First-principles data

r2SCAN+D3(BJ) predicts that C4H9NO4S in Pc has a hole mass (harmonic mean over directions) of 2.203 m_e. HISS gives C4H10N2O4 in Pccn (remark: doubtful) a hole mass (harmonic mean over directions) of 2.890 m_e.